DFT results

| Compound | Case | Functional | Remark | Result |
|---|---|---|---|---|
| bare Ru(0001) | surface Ru atom (bonded to H and 9 Ru, and to C of the adsorbate; 0.2 Å above the adsorbate-free surface's top heavy atom) beside the adsorbed product of the step C5H5* → C5H4* + H* (earlier: Cp is adsorbed alone), coverage 0.99 per nm² | r²SCAN ΔSCF on r²SCAN+rVV10 geometries | its lab check passed, but had no case like this; the product may have lower forms | Fermi-referenced Ru 3d5/2 XPS binding energy calibrated to a single measured peak 279.86 eV; ΔE$_B$(Ru 3d5/2) relative to the substrate line -0.13 eV; initial-state contribution to the substrate-referenced ruthenium 3d5/2 binding-energy shift -0.12 eV; final-state component of the Ru 3d5/2 CLS (referenced to the substrate line) -0.01 eV |
| clean RuAl(110) | surface Ru atom (bonded to 6 Al and 4 Ru, and to 2 F of the adsorbate; 0.1 Å above the adsorbate-free surface's top heavy atom) beside reacted hexafluorobutadiene (split into 3 × F (on Al and Ru) and C4F3 (on Al and Ru)), areal coverage of 1.00 per square nanometer | RPBE ΔSCF on r²SCAN+rVV10 geometries | its lab check passed, but had no case like this; its calibration, in a metal, may not carry over; other products may be lower | Fermi-referenced Ru 3d5/2 XPS binding energy calibrated to a single measured peak 278.75 eV |